Simulation summary

Crystal & Case & Method & Remark & Heaped or upright form energy, taken relative to the flat-lying form [eV] \\
\hline
supported In_2 cluster on NH$_2$- and NH-covered β-Si$_3$N$_4$(10$\bar{1}$0) (4.5 and 4.5 per nm², respectively) & unreacted with the surface & HSE06+D3(BJ)//r²SCAN+rVV10 & the same calculation in r2SCAN+rVV10 missed its lab check; may include a change of the surface itself & 0.35 \\
cluster of 3 Sb atoms on a single layer of 1T-PtSe$_2$ & unreacted with the surface & PBEsol & the same calculation in r2SCAN+rVV10 missed its lab check & 0.79 \\